First-principles data

amorphous InGaZnO4 of low density (4.75 g/cm³), O atom (bonded to 1 Ga and 3 Zn at 1.86 to 2.07 Å), defect-free, quenched sample 4 / DFT-r2SCAN (remark: such values missed their lab check; a learned potential made the glass) / ¹⁷O quadrupole coupling constant (C_Q) -1.52 MHz / quadrupolar asymmetry 0.64